Ni4GeSi3 (space group R3) / LDA (VWN) / N(E) within ~0.2 eV of E_F: 0.337 states/eV per atom
Zr4CBi4 (space group I4/mmm) / DFT (LDA) / N(E) within ~0.2 eV of E_F: 0.924 states/eV per atom
WMoN2 (tungsten molybdenum nitride) (space group P-3m1), +0.8% biaxial strain in the (0001) plane / DFT-PBE / N(E) within ~0.2 eV of E_F: 0.450 states/eV per atom / average v_F: 7.131 10⁵ m/s / strain energy: 2.529 meV per atom / average in-plane normal stress (+ tensile, − compressive): 4.989 GPa
SiSn (space group P3m1) / RPBE / N(E) within ~0.2 eV of E_F: 0.161 states/eV per atom
HfZr2CN2 (space group I4mm) / DFT-PBEsol / N(E) within ~0.2 eV of E_F: 0.253 states/eV per atom
SnOS (space group P4/nmm) / DFT-PBEsol / N(E) within ~0.2 eV of E_F: 0.451 states/eV per atom
Li-Y-Pd-Cd compound LiY3Pd2Cd2 (space group R-3m) / DFT-PBEsol / N(E) within ~0.2 eV of E_F: 0.867 states/eV per atom
SnGeAs2 (space group I-42d) / DFT-PBEsol / N(E) within ~0.2 eV of E_F: 0.304 states/eV per atom
beta-Pt2Si, +1.2% uniaxial strain along [0001] / DFT-PBEsol / N(E) within ~0.2 eV of E_F: 0.210 states/eV per atom
Nb2MoN3 (niobium molybdenum nitride) (space group P-3m1) / DFT (r2SCAN) / N(E) within ~0.2 eV of E_F: 0.510 states/eV per atom
delta-WN (space group P-6m2) / TPSS / N(E) within ~0.2 eV of E_F: 0.496 states/eV per atom / average v_F: 7.284 10⁵ m/s
VWO5 (vanadium tungsten oxide) (space group Amm2) / DFT-PBEsol / N(E) within ~0.2 eV of E_F: 0.377 states/eV per atom / electron spin polarization in an energy window around E_F: 65.69 % / largest on-site spin moment: 0.531 μB